Simulation summary

Nb2Se (100) (C2/m)/NaCl (110) (Fm-3m), fit 2; r2SCAN+rVV10 (remark: this method failed a lab check: work of separation); work of separation: 0.535 J/m²
Ti8VReOs2B12 in No. 47; PBEsol; shear modulus: 226 GPa; Young's modulus: 533 GPa
SrF2 (110) (Fm-3m)/AlGaAs2 (100) (P-4m2) [zincblende (110)]; r2SCAN+rVV10; work of separation: 1.09 J/m²; shortest distance across: 1.81 Å; interface dipole: -3.25 eV
Nb4O5 (101) (P4_2/nmc)/PbI2 (0001) (P6_3mc) [4H polytype]; r2SCAN+rVV10 (remark: this method failed a lab check: work of separation); work of separation: 0.768 J/m²
BaPd (010) (Cmcm)/KCl (100) (Fm-3m); r2SCAN+rVV10 (remark: this method failed a lab check: work of separation); work of separation: 0.492 J/m²
Sn–CdSe (000-1) interface; r2SCAN with HSE06 band edges (remark: this method failed a lab check: a barrier's change between two contacts on one III–V crystal; this method failed a lab check: a barrier's change between two nitrides or other such compounds on Si or Ge); electron barrier: -0.200 eV; hole barrier: 1.61 eV
CsBr (110) (Pm-3m)/InP (110) (F-43m); r2SCAN+rVV10 with HSE06 band edges; valence offset (film less substrate): -2.15 eV; conduction offset (film less substrate): 2.03 eV
ZnS (110) (F-43m) contacted by TiW (110) (Fd-3m) [bcc (110)]; r2SCAN+rVV10 with HSE06 band edges (remark: this method failed a lab check: a barrier's change between two metals on one substrate); electron barrier: 0.751 eV; hole barrier: 2.65 eV
W(110) on CaWO4(001) (scheelite structure); r2SCAN+rVV10 (remark: this method failed a lab check: a work of adhesion's change between two substrates); work of separation: 1.53 J/m²; work of adhesion (at most twice the metal's surface energy): 1.53 J/m²; contact angle: 128 degrees
SrF2 (111) (Fm-3m)/Ba2ZnN2 (101) (I4/mmm); r2SCAN+rVV10 with HSE06 band edges; valence offset (film less substrate): -6.44 eV; conduction offset (film less substrate): 1.45 eV
Na3As (0001) (P6_3/mmc)/Na3P (0001) (P6_3/mmc); r2SCAN+rVV10; work of separation: 0.820 J/m²; shortest distance across: 2.89 Å; interface dipole: 0.0268 eV
F-43m CdTe(111)A on Imm2 SrSi6N8(010), fit 3; r2SCAN+rVV10; work of separation: 0.946 J/m²; shortest distance across: 2.22 Å; interface dipole: -0.367 eV